Simulation summary

When an In atom (bonded to 6 O; 3.11 Å from the defect) at an O vacancy holding two H (charge 0; as two H on metals; the missing O was bonded to 2 In and 1 Ga; nearest metals Ga at 1.9 Å, In at 2.0 Å, In at 2.5 Å, Zn at 3.1 Å and Ga at 3.4 Å) in amorphous InGaZnO4 (cooled at 3 K/ps) is calculated with LAK on r2SCAN geometries (remark: such values missed their lab check, which had only other elements; a learned potential made the glass), the quadrupole coupling constant C_Q of ¹¹⁵In is 212 MHz.